First-principles data

Formula & Symmetry & System & Theory & Result \\
\hline
Sc4SeTe2 & R-3m & +0.5% biaxial strain in the (11-20) plane & GGA-PBEsol & N(E) within ~0.2 eV of E$_{F}$ 1.042 states/eV per atom; strain energy per atom 0.464 meV atom⁻¹; half-trace of the in-plane stress tensor (compression negative) 0.673 GPa \\
Pd4Ag5 & C2/m & -0.75% biaxial strain in the (001) plane & r²SCAN & N(E) within ~0.2 eV of E$_{F}$ 0.294 states/eV per atom; strain energy per atom 1.045 meV atom⁻¹; half-trace of the in-plane stress tensor (compression negative) -1.318 GPa \\
C2 N2 V3 W1 & P-6m2, hexagonal & - & r²SCAN & N(E) within ~0.2 eV of E$_{F}$ 0.466 states/eV per atom; spin polarisation in the vicinity of the Fermi level -14.09 %; highest spin moment of any atom 0.838 μ_B \\
Y5ScGa2O2 & Amm2 & +4.5% shear strain between [010] and [100] & BLYP & N(E) within ~0.2 eV of E$_{F}$ 0.754 states/eV per atom \\